Calculated properties

Crystal, Space group, Theory, Formation energy from the elements [eV per atom]
trigonal AlGeSiTe, No. 164, r²SCAN+rVV10, -0.22
monoclinic SrMnRuO5, No. 5, DFT-r2SCAN, -1.87
rhombohedral GaTi3N4, No. 166, DFT-r2SCAN, -1.45
rhombohedral Co3TaO6, No. 146, r²SCAN+U, -1.90
orthorhombic CuMnVSe4, No. 23, r²SCAN+rVV10, -0.63
cubic La12Fe6Sn, No. 204, DFT-PBEsol, 0.00
orthorhombic CaPtOF2, No. 25, DFT-r2SCAN, -2.67
hexagonal WMo2N3, No. 186, DFT-r2SCAN, -0.44